DFT results

compound; case; theory; remark; bond length F-Zr (to the surface) [Å]; height above the adsorbate-free surface's top heavy atom [Å]
clean monoclinic ZrO2(-111) surface; "F atom (bonded to Zr of the surface; one of 2 alike) of reacted NF3 (split into NO (with O from the slab, with no bond to the surface) and 3 × F (on Zr)), coverage 0.75 × 10¹⁴ cm⁻²"; r2SCAN+rVV10; other products may be lower; 2.07; 0.7